Calculated properties

We ran HSE06 on r2SCAN geometries on an In atom (bonded to 5 O at 2.03 to 2.25 Å) in amorphous In-Zn oxide (In:Zn = 5:1) (defect-free, quenched sample 3) (remark: such values missed their lab check, which had only other elements; a learned potential made the glass) and found that its indium-115 quadrupolar coupling C_Q is 302 MHz.
When an In atom (bonded to 6 O; 3.13 Å from the defect) at interstitial H (charge -1; as a hydroxyl; nearest metals Zn at 2.4 Å, Zn at 2.6 Å, Ga at 2.7 Å, In at 2.7 Å and In at 3.0 Å) in amorphous In-Ga-Zn oxide (In:Ga:Zn = 3:2:1) is calculated with r²SCAN (remark: such values missed their lab check, which had only other elements; a learned potential made the glass; metals trap two of the electrons, and in HSE06 such forms are almost never as stable as charge +1; includes a lasting rearrangement of the glass), the indium-115 quadrupolar coupling C_Q is 212 MHz and the electric field gradient asymmetry parameter is 0.34.